DFT results

With HSE06 hybrid DFT, we obtain for Ta₂Ca₂O₇ (space group #2) (same cell size and shape as Ca₂V₂O₇) a theoretical lowest direct bandgap of 5.868 eV.
With MACE-MPA-0 (machine-learned potential), we obtain for CdZnPd₁₀ (space group #12) an arithmetic mean of the Voigt and Reuss shear moduli of 43.82 GPa, a VRH-averaged elastic modulus E of 119.2 GPa, a VRH Poisson's ratio of 0.361, a polycrystalline P-wave velocity of 4.283 km s⁻¹, a v_t (polycrystal) of 2.000 km s⁻¹ and a θ_D^el of 267.8 K.
Calculations on SnGe₃ (space group #166) ([112̄0] axis strained uniaxially by +2%) with r2SCAN meta-GGA yield a mean density of states in a window of roughly ±0.2 eV centred on E_F of 0.037 states/eV per atom, a strain energy E_s of 3.240 meV per atom and a uniaxial stress (tension positive) of 1.986 GPa.
Calculations on Al₄N₃Sb (space group #8) with PET-OMat-S (machine-learned potential) yield a cell volume per atom of 15.2 A^3/atom.
Calculations on GaAlY (space group #187) (same cell size and shape as YAlSi) with HISS yield a theoretical electronic band gap of 0.00 eV.
Calculations on Al4P2AsSb (space group R3m) with GGA-PBEsol (remark: without LO-TO splitting) yield a maximum zone-center phonon frequency (no LO-TO splitting) of 429 1/cm.
Calculations on Ti₄C₃O (space group #65) with GGA-PBEsol yield an electron-phonon resistivity at 300 K of 15.4 μΩ cm.
Calculations on Ni₂CoSc₃ (space group #123) with BLYP yield a total magnetic moment per atom of 0.07 μ_B/atom.